Crystal & System & Functional & Remark & Valence band offset, E_VBM(Si) − E_VBM(a-SiO2) [eV] & Conduction band offset (CBO) of amorphous SiO2 relative to Si, positive if the amorphous SiO2 CBM is higher [eV] \\
\hline
stack of SiO2 on Si(111) (model 2) & interface 2 & TASK & one small model of the interface; the same calculation in HSE06 missed its lab check & 3.38 & 4.11 \\